First-principles data

1. O8ScSi2Ta (No. 119): PBEsol me* 1.65 m₀
2. ordered PbHf0.5Ti0.5O3 (No. 123), at 9 GPa: r2SCAN (remark: doubtful) me* 0.77 m₀
3. SrZrO2Br2 (P4mm): PBE+rVV10L me* 0.97 m₀
4. MoO3, sheet: PBEsol (remark: doubtful) me* 0.67 m₀
5. scandium lead zirconium oxide Sc2PbZrO6 (No. 31): PBE me* 4.87 m₀
6. manganese aluminum telluride MnAl2Te4 (No. 42), -0.8% biaxial strain in the (001) plane: PBEsol me* 0.69 m₀
7. orthorhombic N2SiZn, +1% biaxial strain in the (001) plane: PBEsol me* 0.32 m₀
8. cubic CaTiO3 (Pm-3m): r2SCAN me* 0.58 m₀
9. ordered MgSn0.5Si0.5O3 (No. 146): r2SCAN me* 0.40 m₀
10. H2O5SZn (No. 2), -2.4% biaxial strain in the (100) plane: r2SCAN me* 0.48 m₀
11. Li2TaNbO6 (C2): LDA me* 1.67 m₀
12. ordered Si0.5Ge0.5 (No. 8): PBEsol (remark: doubtful) me* 0.27 m₀
13. Bi2O8SbTa (No. 8), -0.75% biaxial strain in the (010) plane: PBEsol me* 1.00 m₀
14. ordered W0.25Mo0.75S2 (No. 25), +1% biaxial strain in the (010) plane: optB86b-vdW me* 0.64 m₀
15. cubic perovskite CsF3Mg, -3% uniaxial strain along [111]: PBE+D3(BJ) me* 0.44 m₀
16. magnesium zinc oxide MgZn5O6 (No. 8): WC me* 0.18 m₀